Computed values

Within DFT (r2SCAN), the (120) surface of CdBeSe2 [Pna21] is found to have a surface energy of 0.39 J/m2.

Within DFT (r2SCAN), the (10-10) surface of TlInS2-III [P63/mmc] is found to have a surface energy of 0.32 J/m2.

The (112) surface of W2FeB2 [Immm] was studied in DFT (r2SCAN), where its surface energy equals 3.15 J/m2.

the (101) orthorhombic Ag1 N1 Sc3 surface [Imma] was studied in DFT (r2SCAN), where its surface energy equals 1.43 J/m2.

Within DFT (r2SCAN), the (103) tetragonal Ag16 Al1 B7 Ga8 Se32 surface [I4̄] (remark: perhaps lowered by a distortion) is found to have a surface energy of 0.55 J/m2.

Within DFT (r2SCAN), the (113) tetragonal Bi3 Ga1 Pd12 surface [P4/mmm] is found to have a surface energy of 1.06 J/m2.

the (112̄0) hexagonal Al1 Ni1 Tb1 surface [P6̄2m] (non-spin-polarized) was studied in DFT (r2SCAN), where its surface energy equals 1.48 J/m2.

The (103) surface of MgNi2Si2 [I4/mmm] (no spin) was studied in DFT (r2SCAN), where its surface energy equals 1.26 J/m2.

Within r2SCAN+rVV10, the (001) monoclinic La2 Sn1 Te1 surface [C2/c] is found to have a surface energy of 0.68 J/m2.

the (110) cubic Cu1 Pd6 Sb1 surface [Fm3̄m] was studied in DFT (r2SCAN), where its surface energy equals 1.50 J/m2.

the (210) tetragonal Ca1 Ge1 N1 surface [P4/nmm] was studied in DFT (r2SCAN), where its surface energy equals 0.72 J/m2.

Within DFT (r2SCAN), the (110) monoclinic In1 Ir1 O4 surface [P2/c] is found to have a surface energy of 1.05 J/m2.